DFT results

the gas-phase dissociation GeH2(OMe)2 → GeH(OMe)2 + H was studied in r2SCAN-D4//ωB97X-D3(BJ) (remark: not checked against measurements), where its 0 K bond dissociation energy equals 3.33 eV.
Within B2GP-PLYP-D3(BJ)//ωB97X-D3(BJ), the dissociation of gaseous ZrF4(OH2) into ZrF4 and H2O (remark: not checked against measurements) is found to have a 0 K bond dissociation energy of 0.72 eV.
Within r2SCAN-D4//ωB97X-D3(BJ), the gas-phase dissociation Ru(MeCp)2 → Ru(MeCp) + MeCp (remark: not checked against measurements) is found to have a 0 K bond dissociation energy of 5.79 eV.
Within r2SCAN-D4//ωB97X-D3(BJ), the gas-phase dissociation InHI → InH + I (remark: not checked against measurements) is found to have a 0 K bond dissociation energy of 1.85 eV.
Within ωB97M-V//ωB97X-D3(BJ), the gas-phase dissociation SiF3(OSiMe3) → SiF2(OSiMe3) + F (remark: not checked against measurements) is found to have a 0 K bond dissociation energy of 7.09 eV.
Within PBE0-D3(BJ)//ωB97X-D3(BJ), the gas-phase dissociation IrO2Cl → IrOCl + O (remark: not checked against measurements) is found to have a 0 K bond dissociation energy of 4.77 eV.
the dissociation of gaseous Mo(CO)4(NH3) into Mo(CO)4 and NH3 was studied in PBE0-D3(BJ)//ωB97X-D3(BJ) (remark: not checked against measurements), where its 0 K bond dissociation energy equals 1.27 eV.
the splitting of a free BOCl molecule into neutral BCl and O fragments was studied in CCSD(T)//ωB97X-D3(BJ) (remark: not checked against measurements), where its 0 K bond dissociation energy equals 8.06 eV.
Within CCSD(T)//ωB97X-D3(BJ), the splitting of a free ZrF3(OH) molecule into neutral ZrF2(OH) and F fragments (remark: not checked against measurements) is found to have a 0 K bond dissociation energy of 6.74 eV.
the gas-phase dissociation SiEt3Cl → SiEt3 + Cl was studied in r2SCAN-D4//ωB97X-D3(BJ) (remark: not checked against measurements), where its 0 K bond dissociation energy equals 4.97 eV.
the dissociation of gaseous CoCl2(OH2) into CoCl2 and H2O was studied in B2GP-PLYP-D3(BJ)//ωB97X-D3(BJ) (remark: not checked against measurements), where its 0 K bond dissociation energy equals 0.71 eV.
Within PBE0-D3(BJ)//ωB97X-D3(BJ), the gas-phase dissociation TiCl(NMe2)2 → TiCl(NMe2) + NMe2 (remark: not checked against measurements) is found to have a 0 K bond dissociation energy of 3.41 eV.
Within CCSD(T)//ωB97X-D3(BJ), the gas-phase dissociation AlMe(SMe) → AlMe + SMe (remark: not checked against measurements) is found to have a 0 K bond dissociation energy of 2.28 eV.
Within r2SCAN-D4//ωB97X-D3(BJ), the splitting of a free GeClI2 molecule into neutral GeClI and I fragments (remark: not checked against measurements) is found to have a 0 K bond dissociation energy of 1.13 eV.
Within ωB97M-V//ωB97X-D3(BJ), the Sb + O dissociation channel of the isolated SbO molecule (remark: not checked against measurements) is found to have a 0 K bond dissociation energy of 4.10 eV.
Within r2SCAN-D4//ωB97X-D3(BJ), the dissociation of gaseous PH(NH2) into PH and NH2 (remark: not checked against measurements; a structure keeps a stray imaginary mode) is found to have a 0 K bond dissociation energy of 3.18 eV.